| Formula | Space group | Functional | Magnetic moment per atom [Bohr magnetons per atom] |
|---|---|---|---|
| Pa(SO4)3 | P63/m | DFT (r2SCAN) | 0.06 |